Simulation summary

Compound; Case; Theory; Remark; Formation energy of substitutional Br on the Si site relative to HBr(g) − 1/2 H2(g) and Si(s) [eV]; Segregation energy E_seg with respect to the same type of site at a depth of 4.1 Å (negative if this site is favoured) [eV]
Br in place of one Si atom in the top plane of the Si-terminated NbSi2(10-12) surface; Br relaxes off the site; r2SCAN+rVV10 on rescaled rev-vdW-DF2 geometries; the same calculation in rev-vdW-DF2 missed its lab check on pure metals; -1.23; -4.22